DFT results

When Si: the Si(001) surface with 1 Al and 3 N added, structure 550f35 is calculated with PBEsol, the energy change from the start is -3.27 eV.